## gas-phase ion-pair formation e⁻ + GaBr3(thf) → GaBr3⁻ + THF⁺ + e⁻, thf: tetrahydrofuran
B2GP-PLYP-D3(BJ)//ωB97X-D3(BJ) results
remark: not checked against measurements
thermochemical threshold energy at 0 K: 8.57 eV

## gas-phase ion-pair formation e⁻ + AlMe(tBu) → Al(tBu)⁺ + CH3⁻ + e⁻
r2SCAN-D4//ωB97X-D3(BJ) results
remark: not checked against measurements
thermochemical threshold energy at 0 K: 8.94 eV

## ionizing electron–CF3CH2CHF2 collision producing CHF2CH2 + CF3⁺ + 2e in the gas phase, parent molecule: 1,1,1,3,3-pentafluoropropane
ωB97M-V//ωB97X-D3(BJ) results
thermochemical threshold energy at 0 K: 13.22 eV

## gas-phase dissociative ionization e⁻ + Ru(NMe2)2 → Ru(NMe2) + NMe2⁺ + 2 e⁻
PBE0-D3(BJ)//ωB97X-D3(BJ) results
remark: not checked against measurements; a ground state's spin is unsure; the ion is taken intact, though it has a lower isomer
thermochemical threshold energy at 0 K: 11.50 eV